cubic Be1 Ho2 Pd6 (111) surface (space group Fm3̄m, cubic) by r²SCAN => surface formation energy 1.47 J m-2
CuGeAsTe (space group Pca21), temperature: 300 by r²SCAN => 4-phonon to total scattering rate ratio τ_4ph⁻¹/τ_tot⁻¹ for heat-carrying modes at 300 K (r2SCAN) 11.8 %, mean free path above which phonons carry half of the heat at 300 K (Boltzmann transport, r²SCAN) 105.7 nm
cubic sodium telluride (Na₂Te) (space group Fm3̄m, cubic) by r²SCAN => lattice thermal conductivity along the most conductive direction at 300 K (BTE, r2SCAN) 3.87 W m⁻¹ K⁻¹
trigonal Bi1 O6 Sb1 Sn1 (space group P312, trigonal) by r²SCAN => bulk modulus B 146 GPa
tetragonal As4 Be1 Si2 Zn1 (space group I4̄2m, tetragonal) by HSE06 => phonon thermal conductivity in the direction of highest conductivity at 300 K from HSE06 Boltzmann transport calculations 45.55 W m⁻¹ K⁻¹
tetragonal As4 Be1 Pb2 Zn1 (space group I4̄, tetragonal) by Boltzmann equation in r²SCAN (remark: without scattering by electrons) => ratio of maximum to minimum directional lattice thermal conductivity at 300 K from the Boltzmann transport equation with the r2SCAN functional 1.18, 300 K lattice thermal conductivity (LTC) in the lowest-κ direction from r2SCAN Boltzmann transport calculations 8.71 W m⁻¹ K⁻¹, Tr(κL)/3 at 300 K from DFT (r2SCAN) and the Boltzmann transport equation 9.75 W m⁻¹ K⁻¹
orthorhombic yttrium scandate (YScO₃) (space group Pnma, orthorhombic) by PBE0 => static dielectric constant 26.1; vs experiment: YScO3 (amorphous): static permittivity = 17 (film)
cubic K3 Nb4 O12 Sr1 (211) surface (space group Im3̄m, cubic) by r²SCAN => surface formation energy 1.08 J m-2